Computed values

PtAuInBi (space group Pmm2) by r2SCAN => bulk modulus B0 99 GPa
Nb3Ti (space group Immm, no. 71) by r2SCAN => bulk modulus B0 155 GPa